Simulation summary

1. ScHf2VMo2C6 [R-3m]: r²SCAN (remark: the magnetic order is undecided) largest local moment 0.54 μB, magnetisation μ0M 0.07 T, modulus of the electron spin polarization P(EF) 17 %, energy change from FM to the most stable non-FM ordering 0.0 meV per magnetic atom
2. HfMn3Co4 [P4/mmm]: r²SCAN largest local moment 3.26 μB, magnetisation μ0M 1.56 T, modulus of the electron spin polarization P(EF) 66 %, energy change from FM to the most stable non-FM ordering 83 meV per magnetic atom
3. NiCr2O7 [Cmcm]: r²SCAN+U (remark: the magnetic order is undecided) largest local moment 1.68 μB, magnetisation μ0M 0.15 T, energy change from FM to the most stable non-FM ordering 0.0 meV per magnetic atom
4. TaNbO3F3 [R3m]: r²SCAN largest local moment 0.23 μB, magnetisation μ0M 0.00 T, modulus of the electron spin polarization P(EF) 0.00 %, energy change from FM to the most stable non-FM ordering -22 meV per magnetic atom
5. beta-titanous chloride: r²SCAN+U+rVV10 largest local moment 0.73 μB, magnetisation μ0M 0.00 T, energy change from FM to the most stable non-FM ordering -187 meV per magnetic atom
6. Li2Ni9Si3O16 [Cm]: r²SCAN largest local moment 1.67 μB, magnetisation μ0M 0.00 T, energy change from FM to the most stable non-FM ordering -80 meV per magnetic atom
7. Fe17O25 [C2/m]: r²SCAN+U largest local moment 3.96 μB, magnetisation μ0M 0.00 T, energy change from FM to the most stable non-FM ordering -243 meV per magnetic atom
8. Y5CN4 [I4/mmm]: r²SCAN largest local moment 0.32 μB, magnetisation μ0M 0.00 T, modulus of the electron spin polarization P(EF) 0.00 %, energy change from FM to the most stable non-FM ordering -7 meV per magnetic atom
9. ThMnFe3P12 [R-3]: r²SCAN (remark: the magnetic order is undecided) largest local moment 1.24 μB, magnetisation μ0M 0.05 T, modulus of the electron spin polarization P(EF) 95 %, energy change from FM to the most stable non-FM ordering 3 meV per magnetic atom
10. Mn2TiO6 [P1]: r²SCAN largest local moment 2.46 μB, magnetisation μ0M 0.00 T, energy change from FM to the most stable non-FM ordering -18 meV per magnetic atom
11. CaGdTiMoO6 [P21]: r²SCAN+U (remark: the magnetic order is undecided) largest local moment 6.83 μB, magnetisation μ0M 0.00 T, energy change from FM to the most stable non-FM ordering -62 meV per magnetic atom
12. HoCu3CrTi3O12 [P2/c]: r²SCAN+U (remark: 4f moments left out) largest local moment 2.34 μB, magnetisation μ0M 0.00 T, energy change from FM to the most stable non-FM ordering -52 meV per magnetic atom
13. NiCrO2 [C2/m]: r²SCAN largest local moment 2.41 μB, magnetisation μ0M 0.00 T, energy change from FM to the most stable non-FM ordering -31 meV per magnetic atom
14. BaCuO2(O2) [P-1]: r²SCAN+U largest local moment 0.33 μB, magnetisation μ0M 0.00 T
15. Mn3Al [I4/mmm]: r²SCAN largest local moment 3.61 μB, magnetisation μ0M 0.44 T, modulus of the electron spin polarization P(EF) 79 %, energy change from FM to the most stable non-FM ordering -146 meV per magnetic atom
16. MgCu2-type GdCo2: r²SCAN largest local moment 7.41 μB, magnetisation μ0M 1.27 T, modulus of the electron spin polarization P(EF) 77 %, energy change from FM to the most stable non-FM ordering -119 meV per magnetic atom [experiment: saturation magnetisation 0.65 T (293 K)]